DFT results

r²SCAN+rVV10 run on a shorted capacitor of wurtzite Al0.86Sc0.14N (0001) between N-ended TaN(111) electrodes, 8 cation planes thick, ordered alloy with zigzag chains of the rarer cation, rock-salt TaN strained to fit the film, abrupt single-domain model, at the interface that the polarization points away from (remark: not checked against measurements; an electrode reconstructed) finished: number of contacts per unit area between film N and electrode Ta atoms = 8.2 per nm², shortest contact distance between film N and electrode Ta atoms = 2.00 Å, average N–Ta contact length (N in the film, Ta in the electrode) = 2.15 Å, number of contacts per unit area between film Al and electrode Ta atoms = 11.5 per nm², shortest contact distance between film Al and electrode Ta atoms = 2.65 Å, average Al–Ta contact length (Al in the film, Ta in the electrode) = 3.06 Å